First-principles data

r²SCAN predicts that La2Pt4GaAl [P-3m1] (remark: metallic, and in good metals electrons carry most of the heat) has a bulk/shear modulus ratio of 2.94, a longitudinal speed of sound of 3.72 km/s, a transverse speed of sound of 1.80 km/s, a mean sound velocity v_m of 2.02 km/s, a θ_D of 219 K and an amorphous limit of the lattice thermal conductivity of 0.54 W/(m K).
r²SCAN predicts that Sc4Ru3Ag [R-3m] (remark: metallic, and in good metals electrons carry most of the heat) has a bulk/shear modulus ratio of 2.35, a longitudinal speed of sound of 5.42 km/s, a transverse speed of sound of 2.82 km/s, a mean sound velocity v_m of 3.16 km/s, a θ_D of 366 K and an amorphous limit of the lattice thermal conductivity of 0.93 W/(m K).
r²SCAN predicts that Rh2AgZn3 [Cmmm] (remark: metallic, and in good metals electrons carry most of the heat) has a bulk/shear modulus ratio of 2.29, a longitudinal speed of sound of 5.04 km/s, a transverse speed of sound of 2.65 km/s, a mean sound velocity v_m of 2.96 km/s, a θ_D of 367 K and an amorphous limit of the lattice thermal conductivity of 1.0 W/(m K).
r²SCAN+rVV10 gives BSe [P-3m1] a bulk/shear modulus ratio of 1.46, a longitudinal speed of sound of 4.56 km/s, a transverse speed of sound of 2.73 km/s, a mean sound velocity v_m of 3.02 km/s, a θ_D of 354 K and an amorphous limit of the lattice thermal conductivity of 0.86 W/(m K).
r²SCAN+rVV10 predicts that C24H20N6O2 [P-1] has a bulk/shear modulus ratio of 2.34, a longitudinal speed of sound of 4.15 km/s, a transverse speed of sound of 2.17 km/s, a mean sound velocity v_m of 2.42 km/s, a θ_D of 347 K and an amorphous limit of the lattice thermal conductivity of 1.1 W/(m K).
r²SCAN predicts that Pt6ZnSn [P4/mmm] (remark: metallic, and in good metals electrons carry most of the heat) has a bulk/shear modulus ratio of 3.09, a longitudinal speed of sound of 4.24 km/s, a transverse speed of sound of 2.02 km/s, a mean sound velocity v_m of 2.27 km/s, a θ_D of 271 K and an amorphous limit of the lattice thermal conductivity of 0.74 W/(m K).
r²SCAN predicts that SrAuIn5 [P4/mmm] (remark: metallic, and in good metals electrons carry most of the heat) has a bulk/shear modulus ratio of 2.75, a longitudinal speed of sound of 3.04 km/s, a transverse speed of sound of 1.51 km/s, a mean sound velocity v_m of 1.69 km/s, a θ_D of 170 K and an amorphous limit of the lattice thermal conductivity of 0.38 W/(m K).
r²SCAN gives Y2MgIr2 [Immm] (remark: metallic, and in good metals electrons carry most of the heat) a bulk/shear modulus ratio of 2.82, a longitudinal speed of sound of 4.11 km/s, a transverse speed of sound of 2.02 km/s, a mean sound velocity v_m of 2.26 km/s, a θ_D of 245 K and an amorphous limit of the lattice thermal conductivity of 0.60 W/(m K).